Computed values

With r²SCAN+rVV10, we obtain for AgCu2GaTe4 (I-42m) a plasma frequency ωp of 3.55 eV, a root mean square (RMS) electron velocity on the Fermi surface of 4.59 ×10⁵ m/s, a ρ0 × λ of 19.7 ×10⁻¹⁶ Ω m², a minimum plasma frequency of 3.51 eV, a max. plasma freq. of 3.63 eV and a resistivity–mean free path product along the best axis of 18.6 ×10⁻¹⁶ Ω m².
With r2SCAN, we obtain for HfTiZn (P4/nmm) a plasma frequency ωp of 3.79 eV, a root mean square (RMS) electron velocity on the Fermi surface of 3.32 ×10⁵ m/s, a ρ0 × λ of 12.3 ×10⁻¹⁶ Ω m², a minimum plasma frequency of 2.85 eV, a max. plasma freq. of 4.18 eV and a resistivity–mean free path product along the best axis of 10.3 ×10⁻¹⁶ Ω m².
Calculations on SrLa2Mn2O7 (I4mm) with r²SCAN+U yield a plasma frequency ωp of 2.39 eV, a root mean square (RMS) electron velocity on the Fermi surface of 6.58 ×10⁵ m/s, a ρ0 × λ of 59.3 ×10⁻¹⁶ Ω m², a minimum plasma frequency of 0.20 eV, a max. plasma freq. of 2.93 eV and a resistivity–mean free path product along the best axis of 39.6 ×10⁻¹⁶ Ω m².
With r2SCAN, we obtain for Mg2Pd5InSi2 (P4/mbm) a plasma frequency ωp of 4.10 eV, a root mean square (RMS) electron velocity on the Fermi surface of 5.64 ×10⁵ m/s, a ρ0 × λ of 17.8 ×10⁻¹⁶ Ω m², a minimum plasma frequency of 3.40 eV, a max. plasma freq. of 5.21 eV and a resistivity–mean free path product along the best axis of 12.0 ×10⁻¹⁶ Ω m².